crystal & symmetry & method & largest site-resolved magnetic moment [μ_B] & μ0M [T] & energy of the lowest non-ferromagnetic order relative to the ferromagnetic state [meV per magnetic atom] \\
\hline
K₃NaNi₂O₄ & C2/m & r2SCAN+U & 1.37 & 0.00 & -8 \\
RbCrVO₃F₃ & Cc & r2SCAN+U & 2.35 & 0.00 & -4 \\